Calculated properties

Task: estimate the BEEF-vdW result for CuFeNi3Pt [P4mm, tetragonal].
Answer: density of electronic states g(E) within roughly 0.4 eV on either side of the Fermi level 1.065 states/eV per atom, near-EF spin polarization -46.14 % and maximum site-projected spin moment 2.703 Bohr magnetons

Task: estimate the mTASK result for thortveitite-type Ge2O7Sc2 (biaxial ε∥ = -1.5%, (100) plane).
Answer: calculated minimum direct band gap 6.450 eV